crystal; space group; theory; directionally averaged hole effective mass (harmonic mean) [m0]
Pb2SiO4; I4/mmm, #139; mBJ; 0.862